{"formula": "GaAl2NP2", "sg": "P3m1", "case": "+0.5% (0001) biaxial strain", "xc": "DFT (r2SCAN)", "atomic volume [Å3/atom]": 17.0}